Computed values

| Formula | Symmetry | System | Theory | Remark | Equilibrium activation energy of diffusion by Mo vacancies, from its most stable site (Mo-rich) [eV] | Equilibrium activation energy of diffusion by Mo vacancies, from its most stable site (Si-rich) [eV] |
|---|---|---|---|---|---|---|
| trimolybdenum silicide | No. 223 | Ag impurity, rich limits from the elemental reference phases or the onset of spontaneous vacancy formation, neglecting secondary compound phases | r2SCAN | this method missed its lab check; this route is in doubt | 5.82 | 3.68 |
| molybdenum disilicide | No. 139 | Mn impurity, rich limits from the elemental reference phases or the onset of spontaneous vacancy formation, neglecting secondary compound phases | RPBE on r2SCAN geometries | the same calculation in r2SCAN missed its lab check; may not be converged with the cell's size; this route is in doubt | 9.33 | 7.89 |